| crystal | symmetry | case | functional | remark | result |
|---|---|---|---|---|---|
| In2BAlN4 | I-4 | +2% biaxial (001) strain at constant perpendicular cell length | DFT-r2SCAN | - | elastic strain energy 12.13 meV atom⁻¹; average in-plane stress (σxx + σyy)/2 (tensile > 0) 8.344 GPa |
| Hf4CN3 | Pm-3m | - | MACE-MPA-0 (machine-learned potential) | - | formation enthalpy -1.7 eV atom⁻¹ |
| Sc2Ga2AlN5 | R3m | - | SevenNet-0 (machine-learned potential) | without LO-TO splitting | top zone-centre optical mode 722 1/cm |
| cubic Laves phase HfZn2 | - | - | DFT-r2SCAN | - | DOS near EF (about ±0.2 eV) 1.086 states/eV per atom |
| PdAu | Pm-3m | - | EAM (force field) | - | V/N 16 Å^3/atom |
| Cr3C2N | P-62m | +1.6% biaxial strain in the (0001) plane, other dimensions held | PET-MAD-S 1.6 (machine-learned potential) | - | elastic strain energy 7.699 meV atom⁻¹; average in-plane stress (σxx + σyy)/2 (tensile > 0) 9.284 GPa |
| CoNiGe2 | Pmc21 | +3.38% shear strain between [100] and [010] | DFT-PBE | - | DOS near EF (about ±0.2 eV) 0.366 states/eV per atom; elastic strain energy 3.933 meV atom⁻¹; shear component of the stress tensor 2.739 GPa |
| CoPtNi6 | P4/mmm | - | MACE-MPA-0 (machine-learned potential) | - | VRH shear modulus G 100.1 GPa; Young's modulus (Voigt–Reuss–Hill average) 261.0 GPa; C11 309.5 GPa; C12 180.0 GPa; C13 176.6 GPa; C33 309.7 GPa |